First-principles data

r²SCAN run on NbAl5 (P-62c, No. 190) finished: magnetic moment per atom = 0.00 μ_B/atom
HSE run on thortveitite-type In2Si2O7 finished: magnetic moment per atom = 0.00 μ_B/atom
GGA-PBEsol run on Sc2TlC (P6_3/mmc, No. 194) finished: magnetic moment per atom = 0.00 μ_B/atom
GGA-PBEsol run on HfTi2Nb3 (C2/m, No. 12) finished: magnetic moment per atom = 0.00 μ_B/atom
r²SCAN run on NaRuO3 (Pnma, No. 62) finished: magnetic moment per atom = 0.00 μ_B/atom
r²SCAN+rVV10 run on Cd4SiAs4 (P-421c) finished: magnetic moment per atom = 0.00 μ_B/atom
r²SCAN+rVV10 run on HgCdS2 (I-42d) finished: magnetic moment per atom = 0.00 μ_B/atom
r²SCAN run on ScMg3B8 (Fmmm) finished: magnetic moment per atom = 0.00 μ_B/atom
HSE run on LiZnGaO3 (P2_1, No. 4) finished: magnetic moment per atom = 0.00 μ_B/atom
HSE run on CdBeGeO4 (Pnma, No. 62) finished: magnetic moment per atom = 0.00 μ_B/atom
r²SCAN run on Ac3ThBi4 (C2/m, No. 12) finished: magnetic moment per atom = 0.00 μ_B/atom
HSE run on CsGaSBr2 (P-1, No. 2) finished: magnetic moment per atom = 0.00 μ_B/atom
r²SCAN run on NaPbPd6O8 (Pm-3, No. 200) finished: magnetic moment per atom = 0.04 μ_B/atom
GGA-PBEsol run on LaSb9As (P4/nmm) finished: magnetic moment per atom = 0.00 μ_B/atom
r²SCAN run on 2H-AgAlO2 finished: magnetic moment per atom = 0.00 μ_B/atom
r²SCAN+U run on FeSn2SbO8 (P2, No. 3) finished: magnetic moment per atom = 0.00 μ_B/atom
r²SCAN run on Hf3TiNi4Ge4 (Pm) finished: magnetic moment per atom = 0.00 μ_B/atom
r²SCAN run on Os2IrAl4 (I4/mmm, No. 139) finished: magnetic moment per atom = 0.00 μ_B/atom
r²SCAN run on ScAlN2 (Pna2_1, No. 33) finished: magnetic moment per atom = 0.00 μ_B/atom
HSE run on AlTaO4 (Pbcn) finished: magnetic moment per atom = 0.00 μ_B/atom
HSE run on Na2AuP (P6_3/mmc, No. 194) finished: magnetic moment per atom = 0.00 μ_B/atom
HSE run on KYMg4S6 (R-3m) finished: magnetic moment per atom = 0.00 μ_B/atom
r²SCAN+U run on KNiO2 (I-42d, No. 122) finished: magnetic moment per atom = 0.00 μ_B/atom
r²SCAN run on Sr2TmTaO6 (P21/c) (remark: 4f moments left out) finished: magnetic moment per atom = 0.00 μ_B/atom